Relaxed structures from a DFT study of Au on Al's site at the Sb core of the 90° Shockley partial in AlSb (F-43m)

They can include metastable forms and reference structures, such as a clean host or a free molecule. Learned potentials proposed many of the starting structures, and made any amorphous part.

The defect in the dipole's cell (Al287AuSb288, charge -1, net moment 1 μB), relaxed in r2SCAN:
576
Lattice="21.3824 -21.4636 0.0156 23.9224 21.4636 -0.0279 0 0 17.4789" pbc="T T T"
Sb 22.24 -18.338 0.014
Al 24.739 -17.433 0.016
Sb 17.057 -14.76 0.011
Sb 24.632 -14.755 0.01
Al 19.585 -13.859 0.013
Sb 11.956 -11.176 0.023
Sb 19.559 -11.176 0.01
Al 22.087 -10.282 0.008
Sb 22.13 -7.602 0.008
Sb 29.636 -7.602 -0.001
Al 9.373 -6.664 0.019
Al 17.096 -6.693 0.002
Al 24.656 -6.7 0.003
Al 32.148 -6.724 0.02
Sb 39.496 -4.167 0.005
Sb 9.279 -3.985 0.02
Sb 24.793 -4.02 0.002
Sb 32.235 -4.046 0.018
Al 4.174 -3.116 0.016
Al 19.796 -3.129 0.001
Sb 20.169 -0.468 -0.003
Al 1.227 0.453 0.026
Sb 38.555 3.05 -0.001
Sb 23.026 3.121 -0.002
Sb 15.633 3.261 -0.007
Al 25.563 4.036 -0.003
Al 41.071 4.018 -0.01
Al 18.125 4.078 0.003
Sb 18.201 6.733 0.007
Sb 25.687 6.712 0.001
Sb 33.308 6.682 0.046
Al 20.704 7.609 0.001
Al 28.224 7.602 0.007
Al 35.862 7.573 0
Sb 13.212 10.255 -0.015
Sb 20.729 10.274 0.007
Sb 28.265 10.285 0.003
Al 15.716 11.123 0.026
Al 23.231 11.184 -0.003
Al 30.797 11.185 0.017
Sb 23.191 13.859 -0.005
Sb 30.771 13.87 -0.001
Al 18.193 14.648 0.002
Al 25.699 14.761 -0.008
Sb 25.584 17.437 -0.017
Al 20.552 18.309 -0.013
Sb 3.781 -0.45 0.095
Al 8.661 0.434 0.063
Al 33.273 3.979 0.084
Sb 15.691 13.781 0.07
Al 34.752 -3.185 0.223
Al 15.096 0.672 0.318
Sb 35.342 -0.579 0.741
Al 12.731 0.663 1.403
Sb 13.325 -3.89 2.02
Sb 37.931 -0.688 1.985
Al 13.264 -6.596 2.118
Sb 31.375 -0.49 2.12
Al 26.481 0.463 2.102
Sb 11.937 3.172 2.058
Al 7.063 4.08 2.141
Al 14.382 4.149 2.15
Al 9.473 7.637 2.12
Sb 18.473 -18.329 2.191
Al 20.986 -17.425 2.198
Sb 20.866 -14.75 2.194
Sb 28.363 -14.721 2.17
Al 15.745 -13.896 2.196
Al 23.38 -13.857 2.192
Sb 15.747 -11.189 2.19
Sb 23.343 -11.181 2.189
Sb 30.829 -11.174 2.166
Al 33.348 -10.351 2.181
Al 18.288 -10.283 2.197
Al 25.853 -10.275 2.189
Al 10.695 -10.23 2.212
Sb 33.341 -7.704 2.185
Sb 18.334 -7.593 2.202
Sb 25.888 -7.602 2.186
Sb 10.71 -7.515 2.201
Al 20.879 -6.705 2.194
Al 28.401 -6.714 2.179
Sb 5.494 -3.989 2.208
Sb 21.017 -4.024 2.199
Sb 28.509 -4.038 2.176
Al 38.277 -3.323 2.206
Al 31.022 -3.162 2.19
Al 15.972 -3.068 2.161
Al 23.563 -3.114 2.182
Al 8.021 -3.037 2.244
Sb 23.918 -0.448 2.166
Al 19.044 0.441 2.217
Al 42.79 0.467 2.154
Sb 4.603 3.119 2.183
Sb 19.294 3.115 2.188
Sb 26.829 3.13 2.174
Al 37.163 3.874 2.182
Al 21.804 4.022 2.187
Al 29.406 4.001 2.182
Sb 37.127 6.603 2.176
Sb 21.927 6.696 2.187
Sb 29.5 6.693 2.187
Sb 14.449 6.791 2.184
Al 16.962 7.606 2.192
Al 24.439 7.612 2.186
Al 32.052 7.584 2.237
Sb 16.973 10.261 2.207
Sb 24.484 10.29 2.185
Sb 32.086 10.29 2.206
Al 19.474 11.146 2.194
Al 27.004 11.196 2.186
Sb 19.439 13.808 2.199
Sb 26.98 13.878 2.181
Al 21.924 14.737 2.183
Al 29.504 14.792 2.186
Sb 21.807 17.409 2.173
Al 24.292 18.329 2.167
Sb 23.931 21 2.173
Al 35.836 -6.849 2.297
Sb 16.549 -0.449 2.255
Al 5.103 0.463 2.253
Sb 34.515 3.043 2.309
Sb 35.802 -4.2 2.421
Sb 7.706 -0.364 2.413
Al 33.841 0.437 2.66
Sb 12.772 -0.403 3.936
Al 38.931 0.448 4.246
Al 30.114 0.461 4.246
Sb 14.508 -7.52 4.34
Al 12.167 -3 4.265
Sb 27.602 -0.452 4.327
Sb 41.512 -0.464 4.294
Sb 15.55 3.111 4.314
Al 41.096 4.023 4.344
Al 10.735 4.121 4.267
Sb 10.718 6.778 4.293
Sb 22.248 -18.334 4.382
Al 24.748 -17.432 4.385
Sb 17.062 -14.76 4.376
Sb 24.626 -14.761 4.377
Al 19.592 -13.863 4.378
Al 27.125 -13.863 4.371
Sb 11.96 -11.186 4.388
Sb 19.565 -11.182 4.375
Sb 27.077 -11.197 4.37
Al 22.091 -10.289 4.374
Al 29.581 -10.322 4.357
Al 14.487 -10.232 4.365
Sb 29.579 -7.668 4.365
Sb 22.134 -7.61 4.372
Al 32.099 -6.883 4.37
Al 17.073 -6.659 4.384
Al 24.655 -6.703 4.369
Al 9.455 -6.539 4.391
Sb 32.096 -4.248 4.359
Sb 39.498 -4.121 4.416
Sb 17.172 -3.971 4.394
Sb 24.786 -4.027 4.363
Sb 9.484 -3.806 4.395
Al 4.148 -3.127 4.382
Al 19.764 -3.109 4.381
Al 27.31 -3.124 4.357
Sb 3.778 -0.457 4.377
Al 15.272 0.424 4.413
Al 1.251 0.462 4.358
Al 22.711 0.452 4.386
Sb 23.039 3.12 4.368
Sb 30.665 3.098 4.39
Sb 38.555 3.108 4.356
Sb 8.239 3.259 4.359
Al 18.052 4.004 4.364
Al 25.575 4.033 4.359
Sb 33.317 6.648 4.441
Sb 18.167 6.678 4.374
Sb 25.701 6.716 4.365
Al 13.213 7.645 4.365
Al 20.675 7.573 4.37
Al 28.237 7.619 4.365
Al 35.87 7.561 4.369
Sb 20.715 10.243 4.373
Sb 13.207 10.292 4.372
Sb 28.291 10.31 4.366
Al 15.728 11.108 4.401
Al 23.216 11.167 4.37
Al 30.825 11.237 4.378
Sb 15.714 13.756 4.442
Sb 23.182 13.843 4.366
Sb 30.838 13.942 4.366
Al 18.192 14.678 4.391
Al 25.688 14.749 4.363
Sb 25.567 17.423 4.354
Al 20.555 18.33 4.352
Sb 20.153 -0.448 4.452
Al 33.294 3.938 4.498
Al 34.52 -3.295 4.598
Al 8.823 0.669 4.696
Sb 34.003 -0.679 5.15
Al 11.183 0.655 5.782
Sb 31.346 -0.665 6.317
Sb 11.909 3.169 6.434
Sb 15.769 -11.155 6.547
Sb 30.831 -11.18 6.541
Al 13.26 -6.598 6.546
Sb 13.315 -3.889 6.539
Al 30.962 -3.296 6.535
Sb 37.911 -0.514 6.476
Al 26.457 0.481 6.532
Al 42.786 0.46 6.477
Al 14.403 4.038 6.511
Al 21.79 4.006 6.548
Al 29.38 4.035 6.547
Sb 14.434 6.706 6.532
Al 9.479 7.625 6.495
Al 24.435 7.597 6.548
Al 27 11.179 6.55
Sb 26.97 13.859 6.545
Al 21.926 14.742 6.549
Al 29.49 14.768 6.544
Sb 21.813 17.42 6.539
Al 24.3 18.338 6.539
Sb 23.963 21.015 6.518
Sb 18.456 -18.336 6.563
Al 20.976 -17.435 6.568
Sb 20.857 -14.758 6.567
Sb 28.36 -14.716 6.572
Al 23.373 -13.868 6.565
Al 15.794 -13.845 6.562
Sb 23.332 -11.191 6.563
Al 18.308 -10.272 6.559
Al 25.841 -10.292 6.553
Al 33.34 -10.326 6.573
Al 10.697 -10.236 6.573
Sb 33.335 -7.677 6.582
Sb 18.35 -7.591 6.553
Sb 25.865 -7.623 6.557
Sb 10.709 -7.522 6.571
Al 28.378 -6.757 6.553
Al 35.843 -6.849 6.637
Al 20.892 -6.705 6.556
Sb 28.448 -4.093 6.554
Sb 5.469 -4.022 6.558
Sb 21.029 -4.03 6.551
Al 38.226 -3.197 6.567
Al 7.983 -3.061 6.56
Al 23.573 -3.121 6.552
Al 15.929 -3.037 6.602
Sb 23.935 -0.457 6.56
Al 18.831 0.447 6.622
Al 4.89 0.453 6.605
Sb 4.596 3.129 6.56
Sb 19.266 3.106 6.554
Sb 26.816 3.144 6.551
Al 37.277 4.011 6.58
Al 7.066 4.087 6.571
Sb 21.92 6.683 6.553
Sb 29.49 6.718 6.557
Sb 37.188 6.699 6.557
Al 16.94 7.575 6.561
Al 32.041 7.605 6.594
Sb 16.966 10.236 6.582
Sb 24.479 10.276 6.551
Sb 32.082 10.304 6.567
Al 19.47 11.124 6.558
Sb 19.447 13.787 6.558
Sb 35.81 -4.198 6.713
Sb 7.379 -0.44 6.655
Sb 34.737 3.088 6.694
Sb 16.22 -0.366 6.771
Al 35.479 0.498 7.017
Sb 11.151 -0.43 8.296
Al 11.798 -3.028 8.626
Al 39.147 0.438 8.618
Al 30.341 0.462 8.609
Al 10.747 4.105 8.633
Al 27.119 -13.817 8.744
Sb 27.09 -11.153 8.742
Al 14.497 -10.264 8.738
Al 22.089 -10.281 8.748
Al 29.603 -10.28 8.726
Sb 14.541 -7.569 8.709
Sb 22.129 -7.602 8.749
Sb 29.626 -7.613 8.739
Al 17.097 -6.693 8.742
Al 24.654 -6.701 8.745
Sb 39.484 -4.138 8.722
Sb 17.229 -4.016 8.736
Sb 24.786 -4.021 8.744
Al 19.796 -3.129 8.741
Al 27.315 -3.112 8.736
Sb 20.168 -0.468 8.737
Sb 41.656 -0.472 8.692
Sb 27.752 -0.45 8.659
Al 22.696 0.454 8.723
Sb 8.303 3.124 8.725
Sb 23.025 3.12 8.736
Sb 30.691 3.121 8.706
Sb 15.632 3.261 8.732
Al 25.56 4.036 8.734
Al 41.101 4.031 8.737
Al 18.125 4.078 8.743
Sb 18.2 6.733 8.748
Sb 25.686 6.712 8.739
Sb 10.711 6.758 8.678
Al 13.218 7.603 8.716
Al 20.704 7.605 8.739
Al 28.221 7.604 8.743
Al 35.869 7.575 8.745
Sb 13.213 10.254 8.726
Sb 20.731 10.269 8.744
Sb 28.264 10.286 8.74
Al 23.231 11.183 8.737
Sb 23.193 13.858 8.734
Sb 30.771 13.872 8.737
Al 18.188 14.665 8.73
Al 25.702 14.761 8.732
Sb 25.588 17.437 8.724
Al 20.551 18.31 8.724
Sb 22.239 -18.338 8.757
Al 24.739 -17.434 8.758
Sb 24.63 -14.756 8.751
Sb 17.064 -14.75 8.754
Al 19.593 -13.855 8.755
Sb 11.957 -11.175 8.764
Sb 19.561 -11.172 8.751
Al 9.373 -6.665 8.759
Al 32.138 -6.749 8.761
Sb 32.199 -4.073 8.76
Sb 9.28 -3.986 8.76
Al 4.177 -3.115 8.757
Sb 3.784 -0.449 8.838
Al 8.661 0.435 8.804
Al 1.232 0.455 8.771
Sb 38.577 3.082 8.759
Al 33.301 3.957 8.821
Sb 33.32 6.663 8.77
Al 15.72 11.116 8.767
Al 30.796 11.187 8.752
Sb 15.696 13.774 8.81
Al 34.723 -3.279 8.952
Al 15.097 0.671 9.059
Sb 35.251 -0.667 9.461
Al 12.732 0.662 10.142
Sb 37.887 -0.676 10.684
Sb 13.326 -3.89 10.76
Sb 11.937 3.171 10.797
Sb 18.471 -18.329 10.945
Al 20.986 -17.425 10.944
Sb 20.865 -14.751 10.937
Sb 28.363 -14.721 10.911
Al 15.745 -13.896 10.941
Al 23.379 -13.857 10.934
Sb 15.747 -11.19 10.932
Sb 23.343 -11.181 10.93
Sb 30.828 -11.175 10.907
Al 33.347 -10.353 10.923
Al 18.288 -10.284 10.938
Al 25.852 -10.275 10.93
Sb 33.34 -7.706 10.929
Sb 18.333 -7.593 10.943
Sb 25.886 -7.603 10.928
Sb 10.71 -7.516 10.941
Al 20.878 -6.705 10.935
Al 28.399 -6.715 10.922
Al 13.264 -6.596 10.858
Sb 5.495 -3.99 10.949
Sb 21.015 -4.024 10.941
Sb 28.505 -4.039 10.92
Al 38.264 -3.318 10.928
Al 31.018 -3.166 10.944
Al 15.972 -3.068 10.901
Al 23.561 -3.115 10.926
Sb 31.336 -0.492 10.854
Sb 23.913 -0.449 10.909
Al 26.474 0.465 10.851
Al 42.786 0.468 10.903
Sb 4.604 3.119 10.924
Sb 19.294 3.114 10.928
Sb 26.829 3.13 10.907
Al 37.166 3.879 10.946
Al 21.804 4.021 10.927
Al 29.405 4.005 10.914
Al 7.064 4.08 10.882
Al 14.382 4.149 10.89
Sb 37.126 6.606 10.925
Sb 21.927 6.695 10.926
Sb 29.499 6.695 10.919
Sb 14.449 6.791 10.925
Al 9.473 7.637 10.861
Al 16.962 7.605 10.933
Al 24.44 7.611 10.925
Sb 24.484 10.29 10.925
Sb 32.087 10.287 10.935
Al 19.474 11.145 10.926
Al 27.004 11.195 10.925
Sb 19.439 13.808 10.922
Sb 26.981 13.877 10.921
Al 21.924 14.736 10.919
Al 29.505 14.792 10.926
Sb 21.807 17.409 10.908
Al 24.292 18.329 10.906
Sb 23.928 21 10.915
Al 10.695 -10.231 10.953
Al 35.838 -6.862 11.038
Al 8.022 -3.038 10.984
Sb 16.55 -0.449 10.995
Al 19.046 0.44 10.958
Al 5.105 0.463 10.995
Al 32.053 7.581 10.961
Sb 16.973 10.261 10.95
Sb 34.512 3.056 11.057
Sb 35.801 -4.215 11.163
Sb 7.707 -0.364 11.153
Al 33.784 0.468 11.365
Sb 12.773 -0.404 12.675
Al 12.167 -3 13.005
Sb 41.481 -0.473 13.023
Al 38.87 0.411 13.019
Al 30.118 0.463 13.005
Al 10.735 4.121 13.007
Sb 10.719 6.777 13.034
Sb 22.249 -18.334 13.125
Al 24.75 -17.43 13.126
Sb 17.051 -14.773 13.121
Sb 24.628 -14.759 13.118
Al 19.582 -13.871 13.12
Al 27.127 -13.859 13.111
Sb 11.958 -11.188 13.13
Sb 19.561 -11.188 13.116
Sb 27.082 -11.191 13.111
Al 22.088 -10.291 13.115
Al 29.586 -10.312 13.097
Al 14.484 -10.234 13.107
Sb 29.59 -7.656 13.106
Sb 22.133 -7.613 13.113
Sb 14.507 -7.521 13.08
Al 32.11 -6.859 13.114
Al 17.072 -6.661 13.125
Al 24.654 -6.703 13.111
Al 9.454 -6.539 13.131
Sb 32.13 -4.219 13.106
Sb 39.502 -4.142 13.126
Sb 17.172 -3.971 13.134
Sb 24.788 -4.028 13.106
Sb 9.485 -3.807 13.134
Al 4.147 -3.128 13.122
Al 19.763 -3.11 13.122
Al 27.312 -3.122 13.104
Sb 3.777 -0.458 13.116
Sb 27.605 -0.451 13.071
Al 1.249 0.461 13.099
Al 22.713 0.452 13.131
Sb 15.55 3.111 13.053
Sb 23.041 3.12 13.108
Sb 30.649 3.106 13.119
Sb 38.524 3.077 13.121
Sb 8.24 3.259 13.099
Al 18.053 4.004 13.105
Al 25.578 4.033 13.097
Al 41.067 4.006 13.094
Sb 18.168 6.678 13.115
Sb 25.703 6.715 13.103
Al 13.213 7.644 13.105
Al 20.675 7.575 13.109
Al 28.239 7.618 13.103
Al 35.863 7.558 13.119
Sb 20.714 10.246 13.109
Sb 13.207 10.292 13.113
Sb 28.291 10.309 13.104
Al 15.726 11.111 13.144
Al 23.216 11.167 13.109
Al 30.827 11.232 13.114
Sb 23.18 13.842 13.105
Sb 30.839 13.938 13.103
Al 18.194 14.664 13.115
Al 25.687 14.748 13.102
Sb 25.565 17.422 13.093
Al 20.55 18.327 13.087
Sb 20.155 -0.449 13.194
Al 15.273 0.424 13.152
Sb 33.305 6.664 13.168
Sb 15.71 13.758 13.19
Al 34.553 -3.232 13.331
Al 33.268 3.959 13.253
Al 8.824 0.669 13.436
Sb 34.12 -0.586 13.833
Al 11.184 0.655 14.521
Sb 31.427 -0.637 15.037
Sb 37.904 -0.627 15.229
Al 42.766 0.449 15.211
Sb 11.91 3.169 15.174
Al 9.48 7.628 15.235
Sb 18.448 -18.344 15.304
Al 20.968 -17.439 15.307
Sb 20.854 -14.761 15.307
Sb 28.362 -14.714 15.312
Al 15.769 -13.865 15.304
Al 23.371 -13.867 15.305
Sb 15.76 -11.169 15.287
Sb 23.334 -11.19 15.302
Sb 30.832 -11.175 15.281
Al 18.3 -10.28 15.299
Al 25.844 -10.287 15.293
Al 33.341 -10.32 15.313
Al 10.696 -10.235 15.313
Sb 33.337 -7.67 15.322
Sb 18.347 -7.597 15.293
Sb 25.873 -7.617 15.296
Sb 10.708 -7.522 15.311
Al 20.889 -6.708 15.296
Al 28.387 -6.743 15.294
Al 13.259 -6.598 15.286
Sb 28.474 -4.079 15.293
Sb 5.468 -4.024 15.297
Sb 21.029 -4.032 15.291
Sb 13.315 -3.889 15.278
Al 30.989 -3.257 15.277
Al 38.269 -3.255 15.306
Al 7.982 -3.061 15.299
Al 23.573 -3.121 15.293
Al 15.928 -3.037 15.341
Sb 23.942 -0.458 15.303
Al 4.89 0.452 15.344
Al 26.468 0.478 15.28
Sb 4.598 3.129 15.299
Sb 19.268 3.106 15.294
Sb 26.814 3.142 15.292
Al 37.176 3.942 15.326
Al 14.404 4.038 15.251
Al 21.792 4.008 15.288
Al 29.376 4.034 15.288
Al 7.067 4.089 15.311
Sb 14.434 6.706 15.271
Sb 21.92 6.687 15.292
Sb 29.489 6.717 15.297
Sb 37.165 6.658 15.299
Al 16.94 7.576 15.301
Al 24.437 7.597 15.288
Al 32.039 7.608 15.335
Sb 16.965 10.237 15.324
Sb 24.48 10.277 15.291
Sb 32.081 10.306 15.307
Al 19.47 11.125 15.296
Al 27.001 11.178 15.29
Sb 19.444 13.787 15.295
Sb 26.969 13.858 15.284
Al 21.922 14.74 15.288
Al 29.49 14.764 15.283
Sb 21.807 17.417 15.276
Al 24.294 18.338 15.277
Sb 23.951 21.014 15.252
Al 35.837 -6.819 15.38
Sb 7.378 -0.441 15.394
Al 18.832 0.448 15.362
Sb 34.611 3.078 15.437
Sb 35.812 -4.168 15.46
Sb 16.22 -0.366 15.51
Au 35.55 0.581 15.767
Sb 11.151 -0.429 17.034
Al 39.119 0.4 17.344
Al 30.388 0.457 17.334
Sb 14.541 -7.57 17.448
Al 11.797 -3.028 17.365
Sb 41.648 -0.478 17.43
Sb 27.784 -0.448 17.4
Al 10.747 4.105 17.371
Sb 10.711 6.759 17.417
Al 27.12 -13.813 17.482
Sb 27.095 -11.149 17.48
Al 14.495 -10.265 17.476
Al 29.607 -10.271 17.465
Sb 17.229 -4.016 17.475
Al 27.323 -3.107 17.47
Al 22.697 0.455 17.462
Sb 8.303 3.123 17.463
Sb 30.677 3.122 17.454
Al 13.218 7.603 17.454
